initially bare a-Al2O3 after replacement of 5.4 O/nm² with Br (2 Br per O replaced), 1.11 nm² supercell by r2SCAN+rVV10 (remark: a rebuilt layer, which a real surface needn't reach; from a provisional projection; one patch of a glass that a learned potential made; the slab may be too thin) → average ICOHP of the intact Al–O back bonds before surface modification (lifted surface Al bonded to 1 added Br) -5.91 eV, ⟨ICOHP⟩ of intact Al–O back bonds after modification (lifted surface Al carrying 1 added Br) -5.56 eV